According to PBE, CoMgO2 (space group #47) (on the lattice of CdCoO2) has a nearest-neighbor distance averaged over all atoms of 2.269 Å and a ⟨dNN⟩ (Mg site, 6-fold coordination) of 2.285 Å.

According to PBEsol, ZnSiN2 (space group R3m) (+3% biaxial strain in the (10-10) plane, other dimensions held) has a nearest-neighbor distance averaged over all atoms of 1.799 Å, a shortest N–neighbor distance in the first coordination shell of 1.678 Å and a maximum distance from N to its first-shell neighbors of 2.196 Å.

According to PBEsol, VMn (space group Pm-3m) (+5.4% shear strain between [001] and [110]) has a nearest-neighbor distance averaged over all atoms of 2.394 Å, a shortest Mn–neighbor distance in the first coordination shell of 2.394 Å and a maximum distance from Mn to its first-shell neighbors of 2.519 Å.

According to PBE, Sc2Si2O7 (space group C2/m) (on the lattice of In2Si2O7) has a nearest-neighbor distance averaged over all atoms of 1.744 Å and a ⟨dNN⟩ (Sc site, 6-fold coordination) of 2.186 Å.

At the r²SCAN level, CdI3Tl (space group #63) (on the lattice of TlGeI3) shows a nearest-neighbor distance averaged over all atoms of 3.097 Å and a ⟨dNN⟩ (Cd site, 6-fold coordination) of 3.014 Å.

At the PBEsol level, Si2CGe (space group Pm) (+2.4% uniaxial strain along [001], other dimensions held) shows a nearest-neighbor distance averaged over all atoms of 2.065 Å, a shortest Si–neighbor distance in the first coordination shell of 1.926 Å and a maximum distance from Si to its first-shell neighbors of 2.409 Å.

At the PBE level, Au7Bi3Pd3Sn2 (space group #156) (on the lattice of Au7In3Sn2Bi3) shows a nearest-neighbor distance averaged over all atoms of 2.841 Å and a first-shell ⟨d⟩ at the Pd site of 2.932 Å.

At the PBE level, GaSn3 (space group Fm-3m) (on the lattice of GaPb3) shows a nearest-neighbor distance averaged over all atoms of 3.365 Å and a ⟨dNN⟩ (Sn site, 8-fold coordination) of 3.365 Å.

At the PBE level, ordered Sc0.8Ga0.2N (space group #166) (on the lattice of Sc4InN5) shows a nearest-neighbor distance averaged over all atoms of 2.269 Å and a ⟨dNN⟩ (Ga site, 6-fold coordination) of 2.233 Å.

At the r²SCAN level, InAuAlAs3 (space group Cm) (on the lattice of InGaAlAs3) shows a nearest-neighbor distance averaged over all atoms of 2.475 Å and a ⟨dNN⟩ (Au site, 4-fold coordination) of 2.494 Å.

According to PBE, LaLuTa2O8 (space group C2) (+2% biaxial strain in the (001) plane, other dimensions held) has a nearest-neighbor distance averaged over all atoms of 1.989 Å, a shortest O–neighbor distance in the first coordination shell of 1.878 Å and a maximum distance from O to its first-shell neighbors of 1.957 Å.

According to r²SCAN, cubic AlLaO3 (space group #221) (+3% uniaxial strain along [110], other dimensions held) has a nearest-neighbor distance averaged over all atoms of 2.062 Å, a shortest La–neighbor distance in the first coordination shell of 2.678 Å and a maximum distance from La to its first-shell neighbors of 2.758 Å.